| Compound | Symmetry | Case | Theory | Remark | Result | experiment |
|---|---|---|---|---|---|---|
| Ba2MnO6W | #139 | - | HISS | not the ground state; doubtful | calculated widest band gap in the vicinity of the Fermi level 2.962 eV | - |
| LiCuAl<sub>2</sub>Se<sub>4</sub> | I-4 | - | OFR2 | - | calculated widest band gap in the vicinity of the Fermi level 1.865 eV; calculated HOMO-LUMO gap 1.865 eV | - |
| ZnInAsSe | R3m | - | HSE06 | - | calculated widest band gap in the vicinity of the Fermi level 0.987 eV; calculated HOMO-LUMO gap 0.987 eV | - |
| high-pressure delta-V<sub>2</sub>O<sub>5</sub> | - | Hf substituting for vanadium (Hf<sub>V</sub>), 12.5% Hf doping | PBEsol | - | calculated widest band gap in the vicinity of the Fermi level 1.611 eV; calculated HOMO-LUMO gap 0.000 eV | undoped V2O5 (orthorhombic, Pmmn): optical gap 2.2 eV (single crystal, optical absorption edge) |